With HSE06-D3(BJ)//r²SCAN+rVV10, we obtain for the etch step (*Si)3SiH + CF3(g) → (*Si)3Si• + CHF3(g) (CF3• taking H) on Si(111) surface with each topmost Si atom bonded to one H atom (periodic slab with a lateral area of 1.15 nm²) (remark: not checked against measurements) a ΔE_ads prior to reaction (< 0 when bound) of -0.15 eV, a ΣE(isolated products) − ΣE(isolated reactants) of -1.25 eV, an energy of the adsorbed products relative to the separated reactants of -1.41 eV and an energy required to desorb the volatile reaction product of 0.15 eV.